Simulation summary

We ran HISS+SOC on Se on the Te site (SeTe) (site 1 of 3) in ordered Mg0.2Zn0.8Te in I-4m2 (1 in every 25 substituted) and found that its calculated largest energy gap near the Fermi level is 2.388 eV and its calculated energy separation between the highest filled and lowest empty states is 2.388 eV.

When the (001) face of Pt3S2Se2Te2 in C2/m (17.4 Å thick film) is calculated with PBEsol, the mean nearest-neighbour (NN) spacing is 2.460 Å, the slab thickness between the outermost nuclei is 14.23 Å and the smallest interatomic separation is 2.314 Å.

When the (10-10) face of Ta2RuFe3 in P6_3/mmc (12.4 Å thick film) is calculated with LDA (remark: doubtful: it includes the strain energy of another functional's geometry), the E_surf is 3.3 J m-2.

We ran LDA on Hf on the Sc site (HfSc) (6-fold site) in Sc2Ir in Fd-3m (1 in every 16 substituted) and found that its electronic DOS in a window of about ±0.4 eV centered on the Fermi energy is 0.810 states/eV per atom.

When Sr2Zn3Al in P-6m2 is calculated with MS2, the calculated band gap E_g is 0.0 eV.

When Au3Al2 in R-3m is calculated with HSE06, the calculated band gap E_g is 0.0 eV.

When Ca substituting for Y in CrB-type YSi in Cmcm (1 in 16) is calculated with HSE06, the electronic DOS in a window of about ±0.4 eV centered on the Fermi energy is 0.412 states/eV per atom.

We ran r2SCAN on the (11-20) surface of CuO2Br in R-3m (7.9 Å film) (remark: doubtful) and found that its work function φ is 5.9 eV.

When the (001) face of ordered Sr0.8Ca0.2O in I4/m (5.1 Å thick film) is calculated with HSE06, the electron affinity is 1.0 eV.

We ran HSE06 on the (110) surface of Fe5CoPt4 in Pmmm (8.6 Å film) and found that its calculated band gap E_g is 0.0 eV.

When Zn4AlIn3N4O4 in P1 is calculated with N12-SX, the calculated band gap E_g is 2.1 eV.

When V3Cr2 in I4/mmm is calculated with r2SCAN, the electronic DOS in a window of about ±0.2 eV centered on the Fermi energy is 1.164 states/eV per atom.

When the (101) face of Y4Sc3 in I4/mmm (13.6 Å thick film) is calculated with LDA, the electronic DOS in a window of about ±0.2 eV centered on the Fermi energy is 1.808 states/eV per atom.

We ran r2SCAN on a neutral missing Fe atom (VFe) in TaFe2Sn in Fm-3m (32-atom simulation cell) (remark: not the ground state) and found that its mean radial shift ⟨Δr⟩ of the defect's first neighbours (negative if inward) is -0.037 Å and its maximum host-atom displacement is 0.086 Å.

We ran r2SCAN+D3(BJ)-ATM on the (100) face of Mg5Zn4 in I4/mmm (13.1 Å thick film) and found that its electronic DOS in a window of about ±0.2 eV centered on the Fermi energy is 0.381 states/eV per atom.

We ran PBEsol on a neutral missing Zn atom (VZn) (site 2 of 5) in CdZn5S5Se in Cm (36-atom supercell, elemental reference states) and found that its formation energy is 3.8 eV.

We ran r2SCAN on NaLuO2 in R-3m and found that its average volume per atom is 13 Å³ per atom.

When Al3InGa6P10 in P1 is calculated with DD-r2SCANH, the calculated band gap E_g is 2.5 eV.

We ran PBEsol on Sc2Ni2Zn in Immm and found that its enthalpy of formation is -0.5 eV per atom.

When the (100) surface of Cs2NiH4 in I4/mmm (6.1 Å film) is calculated with HSE06, the slab thickness between the outermost nuclei is 4.617 Å and the smallest interatomic separation is 1.514 Å.

When a neutral Ge interstitial in RbGeO6I in P312 (27-atom cell, from the pure elements) is calculated with PBEsol+D3(BJ) (remark: doubtful: it includes the strain energy of another functional's geometry), the formation energy is 0.3 eV.

We ran BEEF-vdW on CaAl4 in I4/mmm and found that its electronic DOS in a window of about ±0.4 eV centered on the Fermi energy is 0.344 states/eV per atom.

We ran LDA on a neutral Cu vacancy (next to 2 Cu, 4 In and 6 Ni) in Ni5Cu3In4 in P2/m (24-atom cell, from the pure elements) (remark: doubtful: it includes the strain energy of another functional's geometry) and found that its formation energy is 1.3 eV.

When MgHfCd2 in P4/mmm is calculated with PBEsol, the calculated band gap E_g is 0.0 eV.

We ran LDA on the (110) surface of SnGe2 in Imma (9.9 Å film, hydrogen-capped) and found that its electron affinity is 3.8 eV.

We ran LDA on a neutral Co-on-Ni antisite defect (CoNi) in RhCo5Ni2 in Pmmn (32-atom supercell, elemental reference states) (remark: doubtful: it includes the strain energy of another functional's geometry) and found that its formation energy is 0.0 eV.

We ran r2SCAN on a neutral Sb self-interstitial (Sb_i) in La5YSb6 in C2/m (36-atom simulation cell) and found that its maximum host-atom displacement is 0.750 Å.

We ran r2SCAN-L on Ti2Al5 in C2/m (remark: doubtful: it includes the strain energy of another functional's geometry) and found that its enthalpy of formation is -0.2 eV per atom.

When ordered Sn0.5Ge0.4375Si0.0625 in P1 is calculated with r2SCAN+SOC, the electronic DOS in a window of about ±0.4 eV centered on the Fermi energy is 0.097 states/eV per atom.

When C substituting for O in Ni2SiO4 in Fd-3m (3.12% C) is calculated with r2SCAN, the lattice parameter along the a axis is 8.047 Å, the average distance from the dopant site to its nearest neighbor is 1.896 Å and the relative change in volume per atom is 0.209 %.

We ran r2SCAN+rVV10 on VIrGa in P-62m and found that its average volume per atom is 14 Å³ per atom.

When Ge on the Ga site (GeGa) (site 3 of 5) in Ga5AlAs3Sb3 in Pm (1 in every 10 substituted) is calculated with HSE06, the calculated largest energy gap near the Fermi level is 0.363 eV and the calculated energy separation between the highest filled and lowest empty states is 0.000 eV.